Calculated properties

At the r²SCAN level, the (010) orthorhombic strontium silicide Sr2Si3 surface (space group Cmcm) shows a specific surface energy of 0.46 J/m2.
At the r²SCAN+rVV10 level, the (10-11) trigonal intermetallic HfTaFe4 surface (space group P-3m1) shows a specific surface energy of 3.10 J/m2.
At the r²SCAN level, the (210) orthorhombic BeGeN2 surface (space group Pna2_1) shows a specific surface energy of 2.29 J/m2.
At the r²SCAN level, the (100) surface of Fe2Be (space group I4/mcm) shows a specific surface energy of 2.71 J/m2.
According to r²SCAN+rVV10, the (2-21) triclinic intermetallic Ta3Ni7 surface (space group P-1) (no spin) has a specific surface energy of 3.14 J/m2.
According to r²SCAN+U, the (10-17) rhombohedral Ni3SeO6 surface (space group R3) (remark: may be polar) has a specific surface energy of 1.26 J/m2.
According to r²SCAN, the (112) surface of AgPN2 (space group I-42d) has a specific surface energy of 1.66 J/m2.
At the r²SCAN level, the (011) orthorhombic intermetallic TaNb12In3 surface (space group Pmmm) shows a specific surface energy of 2.19 J/m2.
At the r²SCAN level, the (100) orthorhombic intermetallic Sr2Ni5Zn5 surface (space group Cmmm) (no spin) shows a specific surface energy of 1.16 J/m2.
According to r²SCAN, the (10-11) surface of Ba3IrN3 (space group P63/m) has a specific surface energy of 0.59 J/m2.
At the r²SCAN level, the (112) tetragonal Rb4TeO5 surface (space group I4) shows a specific surface energy of 0.39 J/m2.
At the r²SCAN level, the (20-1) triclinic Y2Ge2O7 surface (space group P-1) shows a specific surface energy of 0.93 J/m2.
At the r²SCAN level, the (0001) trigonal niobium vanadium indium carbide NbVInC surface (space group P-3m1) shows a specific surface energy of 1.82 J/m2.
According to r²SCAN, the (20-1) monoclinic intermetallic Co3Sn4 surface (space group C2/m) has a specific surface energy of 1.04 J/m2.
According to r²SCAN, the (01-12) surface of Fe5Si (space group P-3m1) has a specific surface energy of 2.28 J/m2.
According to r²SCAN, the (210) L21 PrAg2In surface (remark: perhaps lowered by a distortion) has a specific surface energy of 1.07 J/m2.
At the r²SCAN level, the (0001) hexagonal copper antimonide CuSb surface (space group P6_3/mmc) shows a specific surface energy of 0.54 J/m2.
According to r²SCAN, the (20-3) monoclinic MnSbSe2Cl surface (space group C2/m) has a specific surface energy of 0.19 J/m2.
At the r²SCAN level, the (021) monoclinic calcium magnesium fluoride CaMgF4 surface (space group C2/c) shows a specific surface energy of 0.54 J/m2.
According to r²SCAN, the (10-11) hexagonal holmium rhodium germanide HoRh6Ge4 surface (space group P-6m2) has a specific surface energy of 1.80 J/m2.
According to r²SCAN, the (110) tetragonal intermetallic Zr3Os surface (space group I-42m) has a specific surface energy of 1.73 J/m2.
According to r²SCAN, the (01-12) rhombohedral iron zinc carbide Fe3ZnC surface (space group R-3m) has a specific surface energy of 2.45 J/m2.
According to r²SCAN, the (101) surface of Dy2Tl (space group Pmmn) (remark: perhaps lowered by a distortion) has a specific surface energy of 1.06 J/m2.
According to r²SCAN+U, the (10-1) monoclinic sodium copper oxide NaCuO2 surface (space group C2/m) has a specific surface energy of 0.34 J/m2.
At the r²SCAN level, the (110) surface of Cd4MnTe5 (space group I-4) shows a specific surface energy of 0.33 J/m2.
At the r²SCAN level, the (311) cubic zinc scandium selenide ZnSc2Se4 surface (space group Fd-3m) shows a specific surface energy of 0.62 J/m2.
According to r²SCAN+rVV10, the (112) surface of Na8Cd (space group I4/mmm) (remark: perhaps lowered by a distortion) has a specific surface energy of 0.30 J/m2.
At the r²SCAN level, the (010) surface of Cu2MgSiSeS3 (space group Cm) shows a specific surface energy of 0.69 J/m2.
At the r²SCAN level, the (0001) surface of Ti5Si3 (space group P63/mcm) shows a specific surface energy of 2.15 J/m2.
At the r²SCAN+rVV10 level, the (11-21) trigonal Tl4As2O7 surface (space group P-3m1) shows a specific surface energy of 0.45 J/m2.
At the r²SCAN+rVV10 level, the (211) tetragonal barium tin antimonide BaSnSb2 surface (space group I4/mcm) shows a specific surface energy of 0.56 J/m2.
According to r²SCAN, the (101) tetragonal Cs3IO5 surface (space group P4/nmm) has a specific surface energy of 0.25 J/m2.